Simulation summary

amorphous HfO2 with 6.7 OH per nm², reaction O-[C3H9Si]* + Ru(EtCp)2 → O-Ru(EtCp)* + [C3H9Si]EtCp (Ru(EtCp)2 = bis(ethylcyclopentadienyl)ruthenium) at a full inhibitor layer of (dimethylamino)trimethylsilane (bound by SiMe3(NMe2) + H* → SiC3H9* + C2H7N; 2.5 per nm²), 1.19 nm² cell / r²SCAN+rVV10 (remark: not checked against measurements; from a constrained structure, not a true saddle; one patch of a glass that a learned potential made) / saddle-point energy relative to the isolated reactants 4.14 eV / energy barrier with respect to the adsorbed state 5.03 eV
an isolated pair of neutral N and Rh atoms, lowest electronic state found, the interaction energy over the bare nuclei's repulsion / scalar-relativistic r²SCAN (remark: not checked against measurements) / screening function φ(0.15 Å) 0.342 / screening function φ(0.2 Å) 0.267 / screening function φ(0.25 Å) 0.210 / screening function φ(0.3 Å) 0.164 / screening function φ(0.35 Å) 0.130 / screening function φ(0.4 Å) 0.105
electron-induced dipolar dissociation (DD) of an isolated IrI molecule into Ir⁺ and I⁻ / ωB97M-V//ωB97X-D3(BJ) (remark: not checked against measurements; a ground state's spin is unsure) / reaction threshold energy from thermochemistry at 0 K 8.51 eV
boron nitride (space group F4̄3m), Alᵢ / HSE06 (remark: a lower state may be missing; the guest may have taken a host atom's site; not converged with the cell's size; the host's gap may be too narrow; this method missed its lab check) / trap level E_t − E_v (0/−1) 4.74 eV / trap depth E_c − E_t (0/−1) 1.05 eV
bare Co(0001) substrate, ordered monolayer of the phosphonic acid C4H11O3P (R-PO(OH)2 → RPO3* + H2, R = butyl), 3.81 molecules per nm², 1 per cell / optB88-vdW on rev-vdW-DF2 geometries (remark: not checked against measurements; noisy by about 0.05 eV) / Φ_bare 5.23 eV
free-standing Hf₀.₅Zr₀.₅O₂ slab (parent phase: polar orthorhombic Pca21, orientation: (001), cation layers: 6), polar axis c, Hf and Zr in alternate planes, with 2 × (O replaced by NH) on each face per 26 Å² cell, faces named by its polarization as cut / r²SCAN on r²SCAN+rVV10 geometries (remark: not checked against measurements; the film left that phase as it relaxed, and what it became depends on the search; rough, as the bare film leaves this phase) / E(products) − E(reactants) per O replaced by NH when the bare slab reacts with NH₃ and liberates H₂O 0.994 eV
AlF₃ + HI → AlF₂I + HF TS (protolysis, gas phase), singlet path / ωB97X-D3(BJ) / bond-breaking Al···F distance 1.76 Å / breaking-bond Al-F MBO 0.75 / bond-breaking H···I distance 1.81 Å / breaking-bond H-I MBO 0.61 / bond-forming Al···I distance 2.64 Å / Mayer bond order between the bond-forming Al and I atoms 0.67
amorphous indium gallium zinc oxide with an atomic ratio of In:Ga:Zn = 3:1:2, In atom (bonded to 6 O at 2.15 to 2.30 Å), defect-free, quenched sample 3 / LAK on r²SCAN geometries (remark: such values missed their lab check, which had only other elements; a learned potential made the glass) / C_Q (e²qQ/h) of ¹¹⁵In 146 MHz
reaction IrCl(CO)3(g) + 1/4 N2H4(g) → Ir(s) + 3 CO(g) + 1/4 N2(g) + HCl(g) / ωB97M-V with measured sublimation enthalpies (remark: this method missed its lab check) / ΔH(298 K) of reaction 0.85 eV
organosilicate glass (SiCOH) with 25% of its bridges as Si-CH₂-Si (Si₃₂C₁₆O₄₈H₃₂ model), one NO molecule, at one cell's bottleneck, centred 1.82 Å from the nearest atom of the undisturbed glass, closest contact O to H 2.21 Å / PBE0-D3(BJ) on r²SCAN+rVV10 geometries (remark: not checked against measurements; the glass is a bond-switching model; the search can miss sites where the gas takes an electron or reacts) / activation energy for permeation, from the gas phase to the top of the easiest path through the glass 0.12 eV / E_TS − E_min for diffusion (TS: highest point of the easiest path through the glass, min: lowest-energy site) 0.37 eV
scandium-rich antiphase boundary in CsCl-type ScAl lying on (1 0 0) with a phase shift of 1/2[1 1̄ 1] / LAK + Landauer transport (remark: the same calculation in r2SCAN missed its lab check on pure metals' clean boundaries; without spin, though a magnetic state lies lower) / area-normalized resistance 2.83 fΩ m² / average electron reflection coefficient 51.3 % / area-normalized Landauer conductance 0.1808 ×10¹⁵ S/m²
β-Si3N4(0001) with 6.0 NH2 and 6.0 NH per nm², band of the bend of NH bonded to two Si (the higher in wavenumber of 2 such; one mode per cell) at the reacting site before the step N-H* + SiMe2(NMe2)2 → N-SiMe2(NMe2)* + HNMe2, 1.5 nm² cell / PBEsol (remark: not checked against measurements; rough, from few k-points) / I_IR per cell (in-plane, x + y) 190 km/mol